DFT results

- BiIn₂LaTe₄ (space group P2/m), Cd substitutional on Bi, 1 out of 4: r²SCAN lattice parameter a 7.933 Å, b-axis length 4.552 Å, c lattice constant 8.198 Å, doped-site bond distance d_avg, averaged over the 6 nearest neighbours 3.146 Å, ΔV/V (per-atom volumes) -2.555 %
- Ag₂Pt₃ (space group P3̄m1), Fe substitutional on Pt (next to 3 Ag and 9 Pt), 1 out of 21: GGA-PBEsol D(E) averaged from about 0.4 eV below to about 0.4 eV above EF 0.747 states/eV per atom, spin polarization near the Fermi level -6.16 %, net spin magnetization integrated over the cell 4.705 μB, maximum site-projected spin moment 3.313 μB
- Ga2Al3P2Sb3 (space group R3m), neutral P vacancy (site 2 of 2), 40-atom cell: LDA (remark: doubtful) net spin magnetization integrated over the cell 0.002 μB, maximum site-projected spin moment 0.000 μB
- Cd₃HgSe₆Zn₂ (space group Cm), neutral Se-site vacancy (next to 2 Cd, 1 Hg and 1 Zn), vs. pure elements, 36 atoms/cell: PET-OMat-S+D3(BJ) (machine-learned potential) ΔEf 1.69 eV
- AgHfPt₂ (space group P4/mmm): GGA-PBEsol D(E) averaged from about 0.4 eV below to about 0.4 eV above EF 0.272 states/eV per atom
- In₃O₂Sr₇ (space group P2/m), Zn substitutional on In (next to 2 In and 10 Sr), 1 out of 6: vdW-DF D(E) averaged from about 0.4 eV below to about 0.4 eV above EF 0.494 states/eV per atom
- PbPoMnO6 (space group P312), neutral Pb interstitial, 27-atom cell: sX-LDA (remark: doubtful) calculated maximum gap around the Fermi energy 0.204 eV
- GdMg₃(110) surface (space group Fm3̄m), 7.7 Å thick film: LDA (VWN) (remark: not the ground state; doubtful: it includes the strain energy of another functional's geometry) surface formation energy 0.99 J/m²
- LiGaPb2O6 (space group P-31m), Sb substituting for Pb, 1 in 6: LDA (remark: doubtful: it includes the strain energy of another functional's geometry) substitutional energy -2.42 eV
- Na3SbO4 (space group P4122): evGW0@PBEsol calculated Eg 4.96 eV
- Rh₃Ti (space group P6₃/mmc), Au substitutional on Rh, 1 out of 18: r²SCAN lattice parameter a 5.478 Å, c lattice constant 4.355 Å, doped-site bond distance d_avg, averaged over the 12 nearest neighbours 2.754 Å, ΔV/V (per-atom volumes) 1.009 %
- Cd₂Cs₂Po₂S (space group C2/m): PET-MAD-S 1.6 (machine-learned potential) volume per atom 39.2 Å³/atom
- GaOs₈Sn₃W₄ (space group I4/mmm): PET-OMAD-S (machine-learned potential) (remark: doubtful: the cell and its end members may not have kept one structure) mixing energy relative to WOs₂Ga and WOs₂Sn in the P4/mmm structure 8.998 meV per atom
- Fe₄NiPt₃ (space group P4/mmm): PET-OMat-S (machine-learned potential) formation energy from the elements -0.17 eV atom⁻¹
- S₄SnZr (space group C2/c): HSE06+D3 mean interlayer distance 6.074 Å
- Cd₂HgSSe₂(100) surface (space group I4̄m2), 4.3 Å thick film: GGA-PBEsol calculated Eg 1.52 eV
- Sb₃ScSe₄Te₂ (space group Pm), two-dimensional (2D) nanosheet, 2 monolayers: HSE06+D3 calculated Eg 0.44 eV
- Ni₃Ti₅ (space group P4/mmm), Mn substitutional on Ti (14-fold site), 1 out of 20: optB86b-vdW D(E) averaged from about 0.4 eV below to about 0.4 eV above EF 1.096 states/eV per atom
- tetragonal STl (space group I4/mcm), Zn substitutional on Tl (4-fold site), 1 out of 16: r²SCAN substitutional energy -0.46 eV
- CF₂Y₂, film, in (112̄0) orientation,, slab thickness of about 7 Å, indexed in the ordered cell, Y atoms nearest the surface replaced with Bi: r²SCAN calculated direct band gap 1.060 eV
- Mg₃O₈V₂ (space group R3̄m): HSE formation energy from the elements -2.58 eV atom⁻¹
- Cd₂Cl₇Rb₃(001) surface (space group I4/mmm), 13.1 Å thick film: HSE calculated direct band gap 4.454 eV
- Sc2Hf2Co3 (space group R-3m), (0001) surface, 14.0 Å film: r2SCAN+rVV10 surface formation energy 1.84 J/m²
- BiS₆Sc₃(010) surface (space group P2₁/m), 7.5 Å thick film: r²SCAN surface formation energy 0.66 J/m²